Calculated properties

| formula | symmetry | theory | result |
|---|---|---|---|
| HfZr4Fe5 | P4/mmm | DFT-r2SCAN | principal EFG component V_zz at the Hf site 5.14 ×10²¹ V/m²; η_Q(Hf) 0.00; Hf NQCC (absolute value) 419 MHz; highest Hf NQR frequency 89.7 MHz |
| VNbSr₂O₆ | C2/m | r²SCAN+U | principal EFG component V_zz at the Sr site -2.54 ×10²¹ V/m²; η_Q(Sr) 0.18; Sr NQCC (absolute value) 18.7 MHz; highest Sr NQR frequency 3.11 MHz |
| AlTi3N4 | Pm-3m | DFT-r2SCAN | principal EFG component V_zz at the Al site 0.00 ×10²¹ V/m²; principal EFG component V_zz at the Ti site -1.01 ×10²¹ V/m²; η_Q(Ti) 0.00; Ti NQCC (absolute value) 6.02 MHz; highest Ti NQR frequency 1.29 MHz |
| CuLuFrS₃ | Cmcm | r²SCAN+rVV10 | principal EFG component V_zz at the Fr site 20.7 ×10²¹ V/m²; η_Q(Fr) 0.28; principal EFG component V_zz at the Lu site 7.26 ×10²¹ V/m²; η_Q(Lu) 0.47; Lu NQCC (absolute value) 613 MHz; highest Lu NQR frequency 128 MHz |
| BaCo2AsP | I4mm | DFT-r2SCAN | principal EFG component V_zz at the Ba site -9.87 ×10²¹ V/m²; η_Q(Ba) 0.00; Ba NQCC (absolute value) 56.3 MHz; highest Ba NQR frequency 28.2 MHz; principal EFG component V_zz at the Co site -1.71 ×10²¹ V/m²; η_Q(Co) 0.51 |
| GaRhMg | P-6m2 | DFT-r2SCAN | principal EFG component V_zz at the Ga site 13.8 ×10²¹ V/m²; η_Q(Ga) 0.00; Ga NQCC (absolute value) 56.9 MHz; highest Ga NQR frequency 28.5 MHz |
| lithium terbium tetraphosphate | C2/c | DFT-r2SCAN | principal EFG component V_zz at the Li site -0.168 ×10²¹ V/m²; η_Q(Li) 0.28; Li NQCC (absolute value) 0.162 MHz; highest Li NQR frequency 0.082 MHz |
| SnPd₁₅Y₄ | P4/mmm | DFT-r2SCAN | principal EFG component V_zz at the Sn site -2.53 ×10²¹ V/m²; η_Q(Sn) 0.00 |
| La₂Li₂Ge₃ | Cmcm | DFT-r2SCAN | principal EFG component V_zz at the Li site -0.06 ×10²¹ V/m²; η_Q(Li) 0.73; Li NQCC (absolute value) 0.061 MHz; highest Li NQR frequency 0.033 MHz |
| La₂PH₃ | P-3m1 | DFT-r2SCAN | principal EFG component V_zz at the La site -0.23 ×10²¹ V/m²; η_Q(La) 0.00; La NQCC (absolute value) 1.12 MHz; highest La NQR frequency 0.241 MHz; principal EFG component V_zz at the P site -0.47 ×10²¹ V/m²; η_Q(P) 0.00 |
| ScLi₂RbSb₂ | P-3m1 | r²SCAN+rVV10 | principal EFG component V_zz at the Sb site 0.97 ×10²¹ V/m²; η_Q(Sb) 0.00; Sb NQCC (absolute value) 12.7 MHz; highest Sb NQR frequency 3.82 MHz |
| Mg2Ir3Ga2 | R-3m | DFT-r2SCAN | principal EFG component V_zz at the Mg site -1.52 ×10²¹ V/m²; η_Q(Mg) 0.00; Mg NQCC (absolute value) 7.29 MHz; highest Mg NQR frequency 2.19 MHz; principal EFG component V_zz at the Ga site 8.09 ×10²¹ V/m²; η_Q(Ga) 0.00 |